Computed values

r2SCAN+rVV10 with HSE06 band edges run on NbP(101)/BaBiO₃(101̄) (remark: this method failed a lab check: a barrier's change between two metals on one substrate) finished: Schottky barrier Φ_n = -0.20 eV, Schottky barrier Φ_p = 0.79 eV
r2SCAN+rVV10 with HSE06 band edges run on ZrGe(110)/tetragonal BaTiO₃(110) (remark: this method failed a lab check: a barrier's change between two metals on one substrate) finished: Schottky barrier Φ_n = 0.05 eV, Schottky barrier Φ_p = 3.23 eV
r2SCAN+rVV10 with HSE06 band edges run on Co₂MnSi(111)/MnPS₃(001) (remark: this method failed a lab check: a barrier's change between two metals on one substrate) finished: Schottky barrier Φ_n = 1.30 eV, Schottky barrier Φ_p = 1.68 eV
r2SCAN with HSE06 band edges run on NiGa/InAlP₂(001) interface (remark: this method failed a lab check: a barrier's change between two contacts on one III–V crystal; this method failed a lab check: a barrier's change between two nitrides or other such compounds on Si or Ge) finished: Schottky barrier Φ_n = 1.22 eV, Schottky barrier Φ_p = 1.01 eV
r2SCAN with HSE06 band edges run on VNi₃/AlGaAs₂(110) interface (remark: this method failed its lab check) finished: Schottky barrier Φ_n = 0.77 eV, Schottky barrier Φ_p = 0.97 eV
r2SCAN with HSE06 band edges run on PdCu/AlAs(001) interface (remark: this method failed its lab check) finished: Schottky barrier Φ_n = 0.92 eV, Schottky barrier Φ_p = 1.08 eV
r2SCAN with hybrid band edges run on GaN–a-Al₀.₈Si₀.₂O₁.₆ interface (remark: a learned potential made the glass; this method failed a lab check: barrier for electrons) finished: band offset CBM(Al₀.₈Si₀.₂O₁.₆) − CBM(GaN) = 3.17 eV
r2SCAN with HSE06 band edges run on ZrAg/Ga₂AsP(001) interface (remark: this method failed its lab check) finished: Schottky barrier Φ_n = 0.88 eV, Schottky barrier Φ_p = 0.93 eV
r2SCAN+rVV10 with HSE06 band edges run on Pnma TiSi(001) on Pm-3m ScF3(110) (remark: this method failed a lab check: a barrier's change between two metals on one substrate) finished: Schottky barrier Φ_n = 1.62 eV, Schottky barrier Φ_p = 7.18 eV
r2SCAN with HSE06 band edges run on Pt₃Sn/AlN(0001̄) interface (remark: this method failed its lab check) finished: Schottky barrier Φ_n = 3.10 eV, Schottky barrier Φ_p = 2.51 eV
r2SCAN+rVV10 with HSE06 band edges run on HfGeO₄(001) (scheelite structure) with an Os(0001) overlayer finished: Schottky barrier Φ_n = 2.17 eV
r2SCAN with HSE06 band edges run on Cr₃Ge/Ga₂AsSb(110) interface (remark: this method failed its lab check) finished: Schottky barrier Φ_n = 0.15 eV, Schottky barrier Φ_p = 0.27 eV
r2SCAN+rVV10 with HSE06 band edges run on NbB(001)/Pd₃P₂S₈(0001) (remark: this method failed a lab check: a barrier's change between two metals on one substrate) finished: Schottky barrier Φ_n = 0.99 eV, Schottky barrier Φ_p = 1.54 eV
r2SCAN with hybrid band edges run on GaN–a-Zr₀.₆Hf₀.₄O₂ interface (remark: a learned potential made the glass; this method failed a lab check: barrier for electrons) finished: band offset CBM(Zr₀.₆Hf₀.₄O₂) − CBM(GaN) = 1.351 eV
r2SCAN with HSE06 band edges run on ScNi₂Ga/Ga₂AsSb(110) interface (remark: this method failed its lab check) finished: Schottky barrier Φ_n = -0.11 eV, Schottky barrier Φ_p = 0.52 eV
r2SCAN with HSE06 band edges run on LaOs₂/Si(111) interface (remark: this method failed its lab check) finished: Schottky barrier Φ_n = 0.58 eV, Schottky barrier Φ_p = 0.53 eV